Calculated properties

[r²SCAN] tetragonal Y4ZnSe3 [I4/mmm], substitutional S on the Se site (site 1 of 2), 1 in 12: substitution energy = -0.40 eV
[OFR2] monoclinic FeCoAs4 [P2/m], substitutional Pb on the As site (next to 1 As, 2 Co and 1 Fe), 1 in 16: spin polarisation near the Fermi level = 12.33 %, net spin moment of the cell = 1.003 μB, largest spin moment on one atom = 0.310 μB
[GGA-PBEsol] rhombohedral Sc3IrO6 [R-3], neutral missing Ir atom (site 2 of 2), 40-atom cell: largest spin moment on one atom = 0.544 μB
[DFT-LDA] tetragonal ordered Cd0.4Hg0.4Zn0.2S [I-4m2], (100) facet, 8.1 Å film: electron affinity = 4.39 eV
[MACE-MPA-0 (machine-learned potential)] cubic GdCu4In [F-43m], neutral Cu-on-In antisite, 24-atom cell, from the pure elements: formation energy = 0.61 eV
[OFR2] hexagonal Zr6Ga2Al [P-62m]: density of states within about 0.2 eV of the Fermi level = 1.180 states/eV per atom
[GGA-PBEsol] monoclinic FeCoNi2B2 [Cm], substitutional Zn on the Co site, 1 in 6: density of states within about 0.4 eV of the Fermi level = 0.868 states/eV per atom, spin polarisation near the Fermi level = -36.85 %, net spin moment of the cell = 15.4 μB, largest spin moment on one atom = 1.824 μB
[r²SCAN] stannite Cu2ZnGeSe4 [I-42m], Sb substituting for Ge, 1 in 4: lattice constant a = 5.622 Å, lattice constant c = 11.27 Å, mean distance from the doped site to its 4 nearest neighbours = 2.659 Å, change in volume per atom = 2.252 %
[AM05] hexagonal Ti4InN2S [P-6m2]: density of states within about 0.4 eV of the Fermi level = 0.500 states/eV per atom
[GGA-PBEsol] In4GaAl3P8 [Pm], neutral In vacancy (site 4 of 4), 32-atom cell, from the pure elements (remark: doubtful): formation energy = 3.76 eV
[HSE] tetragonal BaCuBiAs [P4/nmm], (100) facet, 8.7 Å film: density of states within about 0.2 eV of the Fermi level = 0.271 states/eV per atom
[GGA-PBEsol] wolframite-type ScTaO4 [P2/c], substitutional vanadium on the Sc site, 1 in 4: net spin moment of the cell = 2 μB, largest spin moment on one atom = 1.548 μB
[GGA-PBEsol] tetragonal Sc2FeIr5B2 [P4/mbm], substitutional Ga on the B site, 1 in 8: substitution energy = 1.76 eV
[vdW-DF-cx] Pd8Cu3 [C2/m], Zn substituting for Cu (next to 1 Cu and 11 Pd), 1 in 9: density of states within about 0.4 eV of the Fermi level = 1.188 states/eV per atom
[r²SCAN] orthorhombic Sc2TiO5 [Cmcm], (001) facet, 10.0 Å film: electron affinity = 3.78 eV
[HSE12s] tetragonal Ba2CuBiO6 [I4/mmm], neutral missing Cu atom, 40-atom cell: theoretical widest gap near the Fermi level = 0.255 eV, theoretical gap between filled and empty levels = 0.000 eV, net spin moment of the cell = 3 μB, largest spin moment on one atom = 0.578 μB